CdCu2CaBa2O6 (P4/mmm) | HSE06 hybrid DFT | sizes of the largest moments within atomic spheres (Cu): 0.65 μB
Tl2SiSe2S (C2/m) | r2SCAN+rVV10 shifted to the HSE06 gap | calculated onset above band gap: 0.08 eV | onset of direct absorption at 10 per μm: 2.67 eV | direct absorption at 589 nm: 0.00 per μm | efficiency of an ideal solar cell 0.5 μm thick by direct absorption: 16.1 %
TiAgAl2 (P4/mmm) | r2SCAN meta-GGA | absorption of a small sphere in water (400 to 700 nm): 14 μm²/μm³ | absorption of a small sphere in water (700 to 1350 nm): 7.2 μm²/μm³
Mn3YbRa4O12 (R-3m) | r2SCAN+U | formation energy: -2.61 eV per atom
BaWO6Se (P21/c) | r2SCAN meta-GGA | nearest neighbours (Se–O): 1.70 Å | nearest neighbours (W–O): 1.77 Å | nearest neighbours (Ba–O): 2.74 Å
ScInO2Cl2 (Pmm2) | r2SCAN+rVV10 | electron mass within layers: 0.48 m_e | electron density of states mass: 0.55 m_e | effective density of conduction states at 300 K: 1e+19 per cm³ | distance to the next conduction band: 1.01 eV | hole mass: 1.7 m_e | hole mass within layers: 1.3 m_e
Zn3BaFr2F12 (R-3m) | r2SCAN meta-GGA | mean Bader charge (Fr): 0.97 e | mean Bader charge (Ba): 1.75 e | mean Bader charge (Zn): 1.68 e | mean Bader charge (F): -0.73 e
AlPtO2 (R-3m) | r2SCAN meta-GGA | interband ε2 (0.5 eV): 14 | interband ε2 (0.75 eV): 9.6 | interband ε2 (1 eV): 6.8 | interband ε2 (1.25 eV): 5.0 | interband ε2 (1.5 eV): 4.0 | interband ε2 (2 eV): 3.2